We ran r²SCAN on tetragonal PtMo2Ta3 [P4/mmm] and found that its interband ε2 (3 eV) is 16 and its interband ε2 (5 eV) is 16. When monoclinic Ni2SmB2 [C2/c] is calculated with r²SCAN, the electrons per atom (filled shells, Sm 5d) is 2.2, the band centre from the Fermi level (filled shells, Sm 5d) is -3.04 eV, the electrons per atom (filled shells, Ni 3d) is 8.7, the band centre from the Fermi level (filled shells, Ni 3d) is -2.62 eV, the electrons per atom (filled shells, B 2p) is 2.7 and the band centre from the Fermi level (filled shells, B 2p) is -3.95 eV.